HSE06 predicts that La-Nb co-doped m-ZrO₂ (P21/c), 12.5 cat% La and 12.5 cat% Nb (fully relaxed Zr₂₄La₄Nb₄O₆₄ supercell, one special quasi-random structure) (remark: not checked against measurements) has a mean high-frequency relative permittivity of 4.58. r²SCAN+rVV10 predicts that Gd-doped tetragonal (P42/nmc) HfO₂ with Gd on 6.25% of cation sites and compensating vacancies on 1.56% of O sites (polar-phase (111) in-plane lattice, ε∥ = +1%, this phase in its lowest-energy epitaxial orientation, single quasirandom Hf₃₀Gd₂O₆₃ supercell) (remark: not checked against measurements; the tetragonal cell is distorted, and is tetragonal only on average) has a mean high-frequency relative permittivity of 4.68. r2SCAN gives orthorhombic Pca2_1 HfO₂ with Gd and Ge on 12.5% and 6.25% of the cation sites and compensating V_O on 3.12% of the O sites (fully relaxed Hf₂₆Gd₄Ge₂O₆₂ supercell, one special quasi-random structure) (remark: not checked against measurements) a mean high-frequency relative permittivity of 4.55. r2SCAN gives polar orthorhombic (Pca21) HfO₂ with Er on 6.25% of the cation sites and compensating vacancies on 1.56% of the O sites (fully relaxed Hf₃₀Er₂O₆₃ supercell, one special quasi-random structure) (remark: not checked against measurements) a mean high-frequency relative permittivity of 4.65.